Simulation summary

Within HSE06 + SOC, monoclinic Sn8Ba3Li4 (space group C2/m) is found to have an intrinsic thermopower along the third most conductive direction at 300 K of -9 μV K⁻¹ and an intrinsic thermopower along the third most conductive direction at 600 K of -2 μV K⁻¹. Within r2SCAN + SOC, monoclinic SiTe2 (space group P21/c) (remark: The undoped crystal's own electrons and holes change the coefficient by 10 μV/K or more up to 10¹⁸ per cm³ at 900 K, and the second set's often at heavier doping and lower temperature too. Those values hang on the gap, and on giving electrons and holes the same relaxation time. r2SCAN usually makes a gap too narrow. HSE06 gives these bands a gap of 1.17 eV) is found to have a thermoelectric power of the undoped crystal along its second-best conducting axis at 900 K of -45 μV K⁻¹ and an intrinsic thermopower along the third most conductive direction at 600 K of -47 μV K⁻¹. Within r2SCAN + SOC, orthorhombic InYBa2Se5 (space group Cmc21) is found to have an intrinsic Seebeck coefficient along the b axis at 900 K of -19 μV K⁻¹. Within r2SCAN + SOC, monoclinic Sb3AsTe6 (space group P21/m) (remark: The undoped crystal's own electrons and holes change the coefficient by 10 μV/K or more up to 10¹⁹ per cm³ at 300 K, up to 10²⁰ at 600 K and up to 10²⁰ at 900 K, and the second set's often at heavier doping and lower temperature too. Those values, of which some even have their sign reversed, hang on the gap, and on giving electrons and holes the same relaxation time. r2SCAN usually makes a gap too narrow. HSE06 gives these bands a gap of 0.28 eV) is found to have an intrinsic thermopower along the third most conductive direction at 300 K of 30 μV K⁻¹ and an intrinsic thermopower along the third most conductive direction at 600 K of 26 μV K⁻¹. TiFe4Si3 (space group P4/mmm) was studied in HSE06 + SOC, where its undoped a-axis Seebeck coefficient at 600 K equals 746 μV K⁻¹, its undoped a-axis Seebeck coefficient at 900 K equals 551 μV K⁻¹, its Seebeck tensor component S_cc at 600 K without doping equals 284 μV K⁻¹ and its Seebeck tensor component S_cc at 900 K without doping equals 118 μV K⁻¹. Within r2SCAN + SOC, trigonal Mo2WSe2S4 (space group P3m1) (remark: The undoped crystal's own electrons and holes change the coefficient by 10 μV/K or more up to 10¹⁹ per cm³ at 900 K, and the second set's often at heavier doping and lower temperature too. Those values hang on the gap, and on giving electrons and holes the same relaxation time. r2SCAN usually makes a gap too narrow. HSE06 gives these bands a gap of 1.08 eV) is found to have a Seebeck tensor component S_cc at 600 K without doping of 787 μV K⁻¹ and a Seebeck tensor component S_cc at 900 K without doping of 472 μV K⁻¹. orthorhombic Zr3N4 (space group Pnma) was studied in HSE06 + SOC, where its undoped a-axis Seebeck coefficient at 900 K equals 1131 μV K⁻¹, its intrinsic Seebeck coefficient along the b axis at 900 K equals -412 μV K⁻¹ and its Seebeck tensor component S_cc at 900 K without doping equals 271 μV K⁻¹. IrSF (space group P3m1) was studied in HSE06 + SOC, where its 900 K thermoelectric power (TEP) without doping equals 38 μV K⁻¹. Within r2SCAN + SOC, CdZn3O4 (space group P3m1) (remark: The undoped crystal's own electrons and holes change the coefficient by 10 μV/K or more up to 10¹⁸ per cm³ at 600 K and up to 10¹⁹ at 900 K, and the second set's often at heavier doping and lower temperature too. Those values, of which some even have their sign reversed, hang on the gap, and on giving electrons and holes the same relaxation time. r2SCAN usually makes a gap too narrow. HSE06 gives these bands a gap of 1.70 eV) is found to have a 300 K thermoelectric power (TEP) without doping of -849 μV K⁻¹. trigonal Ca3TeSe2 (space group P-3m1) was studied in HSE06 + SOC, where its 900 K thermoelectric power (TEP) without doping equals -428 μV K⁻¹. Within r2SCAN + SOC, Ba2SnSe2S2 (space group P21/m) is found to have an intrinsic S(900 K) along the σ_max axis of 459 μV K⁻¹, a thermoelectric power of the undoped crystal along its second-best conducting axis at 900 K of -1065 μV K⁻¹ and an intrinsic thermopower along the third most conductive direction at 900 K of 82 μV K⁻¹. Within r2SCAN + SOC, orthorhombic IrSe2 (space group Pnma) (remark: The undoped crystal's own electrons and holes change the coefficient by 10 μV/K or more up to 10²¹ per cm³ at 300 K, up to 10²¹ at 600 K and up to 10²¹ at 900 K, and the second set's often at heavier doping and lower temperature too. Those values hang on the overlap, and on giving electrons and holes the same relaxation time. r2SCAN can close a real gap) is found to have an intrinsic Seebeck coefficient along the b axis at 300 K of 9 μV K⁻¹ and an intrinsic Seebeck coefficient along the b axis at 600 K of 0 μV K⁻¹. Within r2SCAN + SOC, BaNpO4(OH)·H2O (space group P-1) (remark: The undoped crystal's own electrons and holes change the coefficient by 10 μV/K or more up to 10¹⁹ per cm³ at 900 K, and the second set's often at heavier doping and lower temperature too. Those values, of which some even have their sign reversed, hang on the gap, and on giving electrons and holes the same relaxation time. r2SCAN usually makes a gap too narrow. HSE06 gives these bands a gap of 3.18 eV; The electrons are so heavy that they may hop rather than move in bands, which the calculation assumes) is found to have a thermoelectric power of the undoped crystal along its second-best conducting axis at 900 K of 805 μV K⁻¹. rhombohedral Ga7Se10 (space group R32) was studied in r2SCAN + SOC (remark: The holes are so heavy that they may hop rather than move in bands, which the calculation assumes), where its 900 K thermoelectric power (TEP) without doping equals -807 μV K⁻¹. monoclinic GaInTe3 (space group Cc) was studied in HSE06 + SOC, where its intrinsic S(600 K) along the σ_max axis equals -83 μV K⁻¹ and its intrinsic thermopower along the third most conductive direction at 600 K equals 3 μV K⁻¹. orthorhombic CuYBaTe3 (space group Cmcm) was studied in HSE06 + SOC, where its 600 K thermoelectric power (TEP) without doping equals 4 μV K⁻¹.